DFT results

Within HSE06, an O interstitial in gallium mononitride (charge -1, spin 1/2, about Cs symmetry, nucleus: N with 4 Ga at 1.91 to 2.00 Å, 2.55 Å from the atom with the most spin) (remark: this charge is never the stable one) is found to have a smallest-magnitude principal value of the ¹⁴N hyperfine tensor of 21.6 MHz, a nitrogen-14 hyperfine interaction tensor eigenvalue with the middle absolute value of 21.8 MHz, a ¹⁴N hyperfine A-tensor eigenvalue with the largest absolute value of 35.9 MHz and a core-polarization contribution to the ¹⁴N isotropic hyperfine coupling constant of -4.43 MHz.
Substitutional Mn on the Y site in C-type yttrium sesquioxide (charge-state-specific ground-state geometry) was studied in DD-r²SCAN (remark: the supercell may bias an open shell's anisotropy; not checked against measurements), where its lowest principal elastic dipole moment at charge 0 (positive sign: defect expands the lattice) equals -16.6 eV, its P2 (q = 0), elastic dipole tensor eigenvalue with P1 ≤ P2 ≤ P3 (positive for expansion) equals -9.2 eV and its maximum eigenvalue of the elastic dipole tensor Pij for q = 0 (positive = expansive) equals -7.3 eV.
Within r2SCAN, a H–vacancy defect pair (H_i–V_As) in CuAu-type InGaAs2 (In and Ga in alternate (001) planes (the real alloy is mostly random), charge 0, Cs symmetry, atom: the defect's H, with 1 Ga as neighbours) (remark: the structure may be metastable in r2SCAN) is found to have an Einstein wavenumber ν̃_E in the stiffest direction with the remaining atoms held fixed of 1869 cm-1, an Einstein wavenumber along the intermediate principal axis (all other atoms fixed) of 506 cm-1 and a lowest vibrational wavenumber from the single-atom partial Hessian (all other atoms frozen) of 483 cm-1.
Within HSE06, Co migration by the interstitial mechanism in HfZrO4 (space group Pc) (an ordered alloy, path: the lowest for long-range travel along one line, charge 0) (remark: a rival form or path lies close; not checked against measurements) is found to have an activation volume for migration (positive when the barrier increases with pressure) of 5.7 Å³.
Within LAK on r²SCAN geometries, an O atom (bonded to 4 In; 3.36 Å from the defect) at interstitial H (charge -1; as a hydroxyl; nearest metals In at 2.2 Å, In at 2.4 Å, In at 2.5 Å, In at 3.0 Å and In at 3.4 Å) in amorphous In2O3 (remark: such values missed their lab check; a learned potential made the glass; it may ionize in a larger cell; metals trap two of the electrons, and in HSE06 such forms are almost never as stable as charge +1) is found to have a ¹⁷O quadrupolar coupling constant C_Q of -2.27 MHz.
Er-substituted GaN in the rocksalt structure (Er cation-site fraction 25%) (σ = 0, single SQS configuration, Ga36Er12N48) was studied in r²SCAN+rVV10, where its mean Bader charge on Ga atoms equals 1.66 e, its mean Bader charge on Er atoms equals 1.97 e and its mean Bader charge on N atoms equals -1.73 e.
O on C's site next to a vacancy of Si in 4H-SiC (space group P63mc) (4H polytype, charge -1, spin 1/2, on the hexagonal site of C and the quasi-cubic site of Si, about C1 symmetry, nucleus: Si with 4 C at 1.83 to 1.91 Å, 1.83 Å from the atom with the most spin) was studied in PBEsol on HSE06 geometries (remark: the isotropic part lacks core polarization), where its ²⁹Si Fermi contact term equals 21.4 MHz and its ²⁹Si dipolar hyperfine coupling T (A∥ = a_iso + 2T) equals 0.26 MHz.
Within r²SCAN+rVV10, a vacuum-separated ZrO2 (100) slab containing 3 cation layers and constructed from the monoclinic structure (space group P21/c) (pristine surface) (remark: not checked against measurements) is found to have an average nearest-neighbour bond length in cation plane 1 starting from the higher-vacuum-level face of 2.090 Å, an average nearest-neighbour bond length in cation plane 2 starting from the higher-vacuum-level face of 2.142 Å and an average nearest-neighbour bond length in cation plane 3 starting from the higher-vacuum-level face of 2.030 Å.
the gas-phase dissociative ionization e⁻ + ZnMe(OSiH3) → Zn(OSiH3)⁺ + CH3 + 2 e⁻ was studied in PBE0-D3(BJ)//ωB97X-D3(BJ) (remark: not checked against measurements), where its thermodynamic threshold energy at 0 K equals 11.95 eV.
Within HISS, an O vacancy close to the interface of a HfO2/SiO2 gate stack on Si0.75Ge0.25(001) biaxially strained to match Si (0.7 Å into the amorphous SiO2 from interface 1, the upper (001) face of Si0.75Ge0.25 against SiO2, total charge +1, reaction: among the atoms of Si-H-Si, a step that breaks Si-H and forms Si-Si and O-H) (remark: one path at one site in one model; the products have a lower arrangement; not checked against measurements) is found to have a reaction energy of 0.99 eV.
The reaction [C2H5O]* + MoCl5 → Cl* + [C2H5O]MoCl4 at a full inhibitor layer of ethanol (bound by EtOH + OH* → C2H5O* + H2O; 4.7 per nm²), less one molecule per cell, on a-Ta2O5 with an OH site density of 4.7 sites/nm² (1.27 nm² slab cell, gas phase at 10 Pa) was studied in transition-state theory on optB88-vdW//r²SCAN+rVV10 (remark: not checked against measurements; from a constrained structure, not a true saddle; one patch of a glass that a learned potential made; the slab has a lower form; the top may be a constrained point on the way into the layer; with estimated vibrations), where its activation energy of the reaction from the adsorbed state, from the local Arrhenius slope at 400 °C equals 0.78 eV, its log k (base 10, k in s⁻¹) for the surface reaction from the adsorbed state at 400 °C equals 6.7 and its log10 of the reaction probability per impingement at T = 400 °C equals -2.3.
MnP-type PdSi(010) with a thin melt-quenched TiN cap (44 atoms/nm² layer, averaged over 2 samples, 137 Å² surface cell) was studied in r2SCAN (remark: a learned potential made the layer), where its avg. Pd-N bond length, deposit–substrate equals 2.46 Å, its avg. Pd-Ti bond length, deposit–substrate equals 3.00 Å, its avg. Si-N bond length, deposit–substrate equals 1.81 Å and its avg. Si-Ti bond length, deposit–substrate equals 2.77 Å.
Within r²SCAN on HSE06 geometries, As on Si's site next to Zn on Si's site in diamond cubic Si (space group Fd-3m) (charge +1, spin 1, about C3v symmetry, nucleus: Zn with 3 Si at 2.43 to 2.44 Å and 1 As at 2.44 Å, part of the defect and with the most spin) (remark: the ground state is unsure; probably depends on the cell's size; the isotropic part lacks core polarization) is found to have an isotropic hyperfine coupling constant of ⁶⁷Zn of -13.6 MHz and an axial hyperfine parameter b(⁶⁷Zn) (where A∥ = a + 2b) of -4.15 MHz.
An In atom (neighbours O at 2.08, 2.10, 2.10, 2.14 and 2.33 Å; nearest metal Zn at 3.13 Å; 2.52 Å from the defect) at an O vacancy (charge +1; the missing O was bonded to 4 In; nearest metals In at 1.7 Å, In at 2.4 Å, In at 2.5 Å, In at 2.8 Å and Zn at 3.6 Å) in In-Zn-O in the amorphous phase (In:Zn at. ratio 2:1) was studied in HSE06 on r²SCAN geometries (remark: a learned potential made the glass; it may ionize in a larger cell; this form is never the stable one in HSE06), where its s-projected atomic spin population (PAW sphere) equals 0.002 electrons, its p spin population ρp inside the atom's PAW sphere equals 0.001 electrons and its local d spin magnetization in the PAW sphere equals 0.001 electrons.
an isolated pair of neutral P and Ag atoms (lowest electronic state found, classical scattering by the repulsive part of the potential, by centre-of-mass energy) was studied in scalar-relativistic r²SCAN (remark: not checked against measurements), where its diffusion cross-section Q⁽¹⁾ at E = 100 eV equals 3.70 Å², its diffusion cross-section Q⁽¹⁾ at E = 300 eV equals 2.33 Å², its diffusion cross-section Q⁽¹⁾ at E = 1000 eV equals 1.21 Å² and its diffusion cross-section Q⁽¹⁾ at E = 3000 eV equals 0.583 Å².
gaseous HfCl4(OMe2) (name: tetrachloro(dimethyl ether)hafnium) was studied in ωB97M-V//ωB97X-D3(BJ), where its Cl 3p weight in the hole orbital created by vertical ionization equals 99 % and its hole-orbital RMS radius (vertical ionisation) equals 2.2 Å.